LAK on r2SCAN geometries gives an O atom (bonded to 3 In and 1 Ga; 3.15 Å from the defect) at interstitial H (charge -1; as a hydroxyl; nearest metals Ga at 2.3 Å, In at 2.7 Å, In at 2.7 Å, Zn at 3.1 Å and In at 3.2 Å) in non-crystalline In–Ga–Zn oxide with [In]:[Ga]:[Zn] = 3:1:2 (remark: such values missed their lab check; a learned potential made the glass; metals trap two of the electrons, and in HSE06 such forms are almost never as stable as charge +1; includes a lasting rearrangement of the glass) a ¹⁷O QCC (C_Q) of 3.38 MHz. r2SCAN predicts that fcc Cu Σ9 (221)[11̄0] symmetrical tilt grain boundary with Zr impurity (0.77 nm² per solute atom) (remark: this method missed its lab check) has a lowest segregation energy, referenced to a substitutional site in bulk Cu (negative values favour segregation) of -0.75 eV. PBEsol on HSE06 geometries predicts that a P dopant on a N site (P_N) in beta-trisilicon tetranitride (charge +1, spin 1/2, on the N site with 3 Si at a mean 1.73 Å, about C3h symmetry, nucleus: N with 3 Si at 1.76 Å, 2.78 Å from the atom with the most spin, mean of 2 alike) (remark: this charge is never the stable one) has an isotropic part of the nitrogen-14 hyperfine tensor of 14.4 MHz, a dipolar hyperfine coupling T of ¹⁴N (A∥ = A_iso + 2T) of 6.28 MHz, a ¹⁴N NQCC of -1.47 MHz and an atomic spin population (Voronoi partitioning) of 0.124 electrons. HSE06 gives gamma-platinum dibismuthide (r2SCAN-relaxed structure) (remark: without dispersion, so weakly bound layers or chains may lie too far apart) an average carrier speed at the Fermi level of 7.14 ×10⁵ m/s. rev-vdW-DF2 gives an ordered monolayer of the sulfonic acid C10H5F17O3S (R-SO3H → RSO3* + H*, R = 1H,1H,2H,2H-perfluorodecyl, H* on a surface anion) on bare monoclinic HfO2(-111) (3.44 molecules per nm², 3 per cell) (remark: this kind of calculation missed its lab check; such tilts were far too large) a tail tilt ⟨θ⟩ from the surface normal of 35.3 °. PBEsol predicts that the band of the Si-O stretch of OH bonded to Si (mixed with the motion of the slab's own bonds; the higher in wavenumber of 2 such; one mode per cell) at the reacting site before the step O-H* + SiH2I2 → O-SiH2I* + HI on amorphous SiO₂ slab bearing 4.1 OH per square nanometer of surface (lateral cell size 1.5 nm²) (remark: not checked against measurements; one small patch, and a learned potential made the glass) has an IIR per cell (E ⊥ surface) of 52 km/mol. r2SCAN on r2SCAN+rVV10 geometries gives the reaction Si-H + H2O → Si-OH + H2 of one molecule with one Si-H bond in hydrogenated amorphous silicon, with 10% H (modelled as H12Si108) (at one 1.5 Å bond picked for a low transition state, with the attacked Si bonded to H at 1.50, Si at 2.32, Si at 2.37 and Si at 2.38 Å, and the leaving H to 1 Si) (remark: barely checked against measurements; a learned potential made the glass; other bonds change too; probably about 0.2 eV too low, to judge by coupled cluster on molecules; includes the molecule's move from another atom, where it may react more easily) an activation energy relative to the molecule's lowest-energy state next to the bond of 1.97 eV. r2SCAN+rVV10 gives a rearranged form of amorphous InGaZnO4 with OH, after replacing 3.4 OH per nm² by Cl (1.16 nm² cell) (remark: a rebuilt layer, which a real surface needn't reach; one patch of a glass that a learned potential made) a pre-modification mean Bader charge of surface Zn that becomes bonded to 1 added Cl of 1.33 e, a post-modification mean Bader charge of surface Zn bound to 1 added Cl of 1.27 e, an average backbond length to O before the modification for surface Zn bound to 1 of the added Cl (intact backbonds only) of 1.977 Å and a mean d(Zn–O) of intact back bonds, post-modification, surface Zn with 1 added Cl of 1.947 Å. r2SCAN+rVV10 predicts that the clean AlN(101̄0) surface after uptake of 2.2 Cl atoms/nm² (lateral cell area of 0.93 nm²) (remark: from a provisional projection) has an average Al-N back-bond ICOHP before surface modification (bonds that stay intact, surface Al that receives 1 added Cl) of -6.41 eV and a bond-averaged ICOHP for intact back bonds from surface Al with 1 added Cl to neighboring N, after modification of -5.72 eV. transition-state theory on rev-vdW-DF2//r2SCAN+rVV10 predicts that bis(tert-butylimido)bis(dimethylamido)molybdenum adsorbed on a full inhibitor layer of butanethiol (bound by BuSH → C4H9* + S* + ½ H2; 2.7 per nm²), less one molecule per cell, on clean W(110) surface (surface cell area 1.48 nm², p = 10 Pa) (remark: not checked against measurements; with estimated vibrations) has a log10 θeq of the intact molecule at 250 °C, neglecting reactions of -8.0. r2SCAN+rVV10 gives SbI3 adsorbed on hydroxylated α-Al2O3(0001), with 15.3 bridging OH per nm² (coverage 0.73 per nm², intact) a deformation energy of the surface of 0.49 eV, an adsorbate distortion energy of 0.21 eV, an E_int between the deformed adsorbate and surface of -1.94 eV, a non-local van der Waals contribution to the adsorption energy of -0.52 eV, a ZPE change on adsorption of 0.01 eV and an ω_max of the adsorbate (harmonic) of 171 cm^-1. PBEsol (partly with r2SCAN force constants) + T-matrix and Boltzmann transport predicts that a substitutional Sn impurity (Sn_C) in C (carbon) [Fd3̄m, No. 227] (with 1 × 10²⁰ cm⁻³ of charge-neutral defects) (remark: the same calculation in r2SCAN missed its lab check; from a small supercell, whose images affect the defect strongly) has a mode-averaged phonon-defect scattering rate at 4 THz with only the interatomic force constants (IFCs) perturbed of 0.21 ns⁻¹, a mode-averaged phonon-defect scattering rate at 6 THz with only the interatomic force constants (IFCs) perturbed of 1.1 ns⁻¹, a mode-averaged phonon-defect scattering rate at 8 THz with only the interatomic force constants (IFCs) perturbed of 4.2 ns⁻¹, a mode-averaged phonon-defect scattering rate at 12 THz with only the interatomic force constants (IFCs) perturbed of 40 ns⁻¹, a mode-averaged phonon-defect scattering rate at 16 THz with only the interatomic force constants (IFCs) perturbed of 180 ns⁻¹ and a mode-averaged phonon-defect scattering rate at 24 THz with only the interatomic force constants (IFCs) perturbed of 88 ns⁻¹.